## tetragonal intermetallic Sc<sub>2</sub>HfGa<sub>5</sub> in I4mm, tetragonal
DFT-PBEsol results
B<sub>0</sub>: 97 GPa

## cubic tantalum nickel silicide (TaNiSi) in F-43m, cubic
DFT-PBEsol results
B<sub>0</sub>: 203 GPa

## OsSbS in P21/c
DFT-PBEsol results
B<sub>0</sub>: 167 GPa

## tetragonal intermetallic Co<sub>3</sub>ZnAl<sub>2</sub> in P4/mmm, tetragonal
HSE12 results
B<sub>0</sub>: 194 GPa

## V3Pd2 in I4/mmm
PET-MAD-S 1.6 (machine-learned potential) results
B<sub>0</sub>: 167 GPa

## rhombohedral intermetallic Ba<sub>2</sub>AuCu in R3m, rhombohedral
PET-OMAD-S (machine-learned potential) results
B<sub>0</sub>: 9 GPa

## cubic barium hafnium manganese oxide (Ba<sub>2</sub>HfMnO<sub>6</sub>) in Fm-3m, cubic
HISS results
remark: not the ground state
B<sub>0</sub>: 191 GPa

## cubic intermetallic ScHfIrCu in F-43m, cubic
MACE-MPA-0 (machine-learned potential) results
B<sub>0</sub>: 148 GPa

## hexagonal titanium ruthenium arsenide (TiRuAs) in P-62m, hexagonal
PET-OMat-S (machine-learned potential) results
B<sub>0</sub>: 187 GPa

## tetragonal cadmium gallium tin arsenide (CdGa<sub>2</sub>SnAs<sub>4</sub>) in I-42m, tetragonal
PET-MAD-S 1.6 (machine-learned potential) results
B<sub>0</sub>: 58 GPa

## Cd3Nb2O8 in C2/m
MACE-MPA-0 (machine-learned potential) results
B<sub>0</sub>: 83 GPa

## tetragonal intermetallic Mn<sub>2</sub>VAl<sub>3</sub> in P4/mmm, tetragonal
DFT-PBEsol results
B<sub>0</sub>: 145 GPa

## rhombohedral intermetallic RuCu<sub>5</sub> in R32, rhombohedral
DFT-PBEsol results
B<sub>0</sub>: 190 GPa

## monoclinic As3 In4 P1 in Pm, monoclinic
DFT-PBEsol results
B<sub>0</sub>: 58 GPa

## cubic copper zinc germanide (CuZnGe) in F-43m, cubic
SevenNet-l3i5 (machine-learned potential) results
B<sub>0</sub>: 85 GPa

## monoclinic niobium tungsten molybdenum carbide (NbWMoC<sub>3</sub>) in Cm, monoclinic
PET-OMAD-S (machine-learned potential) results
B<sub>0</sub>: 314 GPa

## rhombohedral As1 Ge1 Na1 in R3m, rhombohedral
DFT (LDA) results
B<sub>0</sub>: 40 GPa

## rhombohedral zirconium titanium nitride (ZrTi<sub>2</sub>N<sub>3</sub>) in R32, rhombohedral
DFT-PBEsol results
B<sub>0</sub>: 279 GPa

## monoclinic As1 Au1 O4 in C2/c, monoclinic
DFT (r2SCAN) results
B<sub>0</sub>: 28 GPa

## tetragonal intermetallic ScZrTi<sub>2</sub>Bi<sub>2</sub> in I4mm, tetragonal
DFT-PBEsol results
B<sub>0</sub>: 102 GPa

## cubic Ba2 O6 P1 Sb1 in Fm-3m, cubic
SevenNet-l3i5+D3(BJ) (machine-learned potential) results
B<sub>0</sub>: 136 GPa

## triclinic Al1 P1 S1 Se3 in P1, triclinic
DFT (r2SCAN) results
B<sub>0</sub>: 24 GPa

## trigonal potassium indium molybdenum oxide (KInMo<sub>2</sub>O<sub>8</sub>) in P-3m1, trigonal
SevenNet-0 (machine-learned potential) results
B<sub>0</sub>: 27 GPa

## cubic intermetallic Ti<sub>3</sub>Cu in Pm-3n, cubic
EAM (force field) results
B<sub>0</sub>: 96 GPa

## BaCaOSe in P63mc
SevenNet-0 (machine-learned potential) results
B<sub>0</sub>: 44 GPa

## trigonal Al1 As1 P1 Sc1 in P3m1, trigonal
MACE-MPA-0 (machine-learned potential) results
B<sub>0</sub>: 66 GPa

## monoclinic copper aluminum gallium iodide (Cu<sub>2</sub>AlGaI<sub>8</sub>) in C2, monoclinic
PET-MAD-S 1.6 (machine-learned potential) results
B<sub>0</sub>: 11 GPa

## tetragonal intermetallic MoRu<sub>3</sub>Al<sub>2</sub> in P4/mmm, tetragonal
SevenNet-l3i5 (machine-learned potential) results
B<sub>0</sub>: 178 GPa

## hexagonal C1 N4 Zr5 in P-6m2, hexagonal
DFT-PBEsol results
B<sub>0</sub>: 230 GPa

## orthorhombic scandium hafnium carbide (Sc<sub>2</sub>HfC<sub>2</sub>) in Immm, orthorhombic
hybrid DFT (HSE06) results
B<sub>0</sub>: 143 GPa

## hexagonal intermetallic Ru<sub>5</sub>Cu in P-62m, hexagonal
DFT-PBEsol results
B<sub>0</sub>: 315 GPa

## hexagonal B1 C1 Rb1 in P6<sub>3</sub>/mmc, hexagonal
DFT (LDA) results
B<sub>0</sub>: 130 GPa